DFT results

According to r2SCAN+rVV10, an unsupported orthorhombic SnO2(110) film (α-PbO2 type, Pbcn, 2 cation layers) (indexed on a 4.7 × 5.7 × 5.2 Å cell, bare) (remark: not checked against measurements; the k-mesh can miss a band edge) has an ionisation potential averaged over the two faces of 7.60 eV, an electron affinity averaged over both surfaces of 5.62 eV and a computed energy gap (counting any surface states) of 1.99 eV.
According to harmonic transition-state theory on r2SCAN+rVV10//rev-vdW-DF2, the reaction Rh(hfac)(CO)2* → Rh(CO)2* + hfac* on Rh(111) precovered with 23.5 B per nm² (1.57 nm² cell, hfac: hexafluoroacetylacetonate) (remark: the same calculation in rev-vdW-DF2 missed its lab check on clean surfaces' barriers; the layer has a lower arrangement that the search missed; the saddle has no imaginary mode on a rigid slab; the surface itself rearranges; the search may have missed a lower arrangement of the layer; DFT didn't follow the whole path; an earlier saddle may be higher; the slab's lower magnetic state isn't used; may be too fast, as any rise to the separated fragments isn't counted) has a log10 γ at 300 °C, γ = reaction probability per gas-surface collision of 0.0.
According to r2SCAN+rVV10, (Zn, W)-codoped GaN in the rocksalt structure (12.5% and 4.17% of cation sites, respectively) (stress-free, one quasi-random Ga40Zn6W2N48 cell) has an effective CN of N of 5.8 and an average first-shell bond length of N of 2.107 angstrom.
According to r2SCAN+rVV10, the ligand transfer F* + AlCl(CH3)2 → Cl* + AlF(CH3)2, which hands Cl to a top Ga atom (originally bonded to 3 F and 2 O) on β-Ga2O3(010) slab with a fluorinated surface holding 11.6 F per nm² (1.37 nm² cell) (remark: not checked against measurements; the surface is metastable, as it has a lower form) has a lowest bound-state energy found, referenced to the separated reactants of -3.23 eV.
At the HISS level, Zn on In's site next to interstitial H in bixbyite In2O3 (Ia-3) (on the In site with 6 O neighbours at a mean 2.19 Å, net spin 1 μB at charge +1 and 0 μB at charge 0, in a metastable form at charge +1) (remark: such values missed their lab check) shows an E_rel (q = +1, from the q = 0 geometry) of 0.95 eV, a Huang–Rhys factor in charge state +1, starting from the geometry of charge state 0 of 30, an effective phonon frequency ħΩ for charge state +1 in the +1/0 configuration coordinate diagram of 27 meV, an E_rel (q = 0, from the q = +1 geometry) of 1.52 eV, a Huang–Rhys factor in charge state 0, starting from the geometry of charge state +1 of 41 and an effective phonon frequency ħΩ for charge state 0 in the +1/0 configuration coordinate diagram of 34 meV.
According to r2SCAN with HSE06 band edges, Pd on Ba's site in rhombohedral BaTiO3 (R3m) (remark: less sure for a partly filled d or f shell; a charge may not be stable; the host's gap is unsure) has an E(2+/+) - E_VBM of 1.22 eV, an E_CBM - E(2+/+) of 2.74 eV, an E(+/0) - E_VBM of 1.38 eV and an E_CBM - E(+/0) of 2.58 eV.
According to HSE06-D3(BJ)//r2SCAN+rVV10, the etch step (*N)2SiF2 + HF(g) + H2O(g) → (*N)SiF3 + *NH + H2O(g) (HF breaking the Si-N back bond, with H2O as the proton's relay; once the site has reacted with 1 HF) on amorphous Si3N4 slab bearing 4.3 NH2 and 4.3 NH per square nanometer of surface (at the Si that starts bonded to F at 1.59, F at 1.60, N at 1.71 and N at 1.73 Å, whose 1.71 Å bond breaks, 1.16 nm² cell) (remark: not checked against measurements; one patch of a glass that a learned potential made; one site of one small amorphous model; the surface is metastable, as it has a lower form) has an energy of the separated products relative to the separated reactants for the best site found of -1.39 eV.
At the TASK level, F_i near the a-Al2O3/a-InGaZn4O7 interface (3.7 Å into the amorphous Al2O3 from interface 1, bonded to 1 Al at charge +1, bonded to 2 Al at charge -1) (remark: one site in one model; includes a wider rearrangement of the stack; involves a charge at which the stack's own anions bond to each other; the defect moves or rebonds away from this site; its depth differs with its charge; the same calculation in HSE06 missed its lab check) shows a disproportionation energy U_eff for 2 D^q → D^(q+1) + D^(q−1), q = 0 of -0.21 eV.